Computed values

DD-PBE0 on HSE06 geometries run on diamond cubic Si (Fd-3m), interstitial Zr, charge +1, spin 3/2, about Td symmetry, nucleus: Si with 4 Si at 2.32 to 2.35 Å, 4.84 Å from the atom with the most spin, mean of 4 alike (remark: the isotropic part lacks core polarization) finished: isotropic ²⁹Si hyperfine coupling a = -8.39 MHz, axial ²⁹Si hyperfine coupling b (A∥ = a + 2b) = -0.44 MHz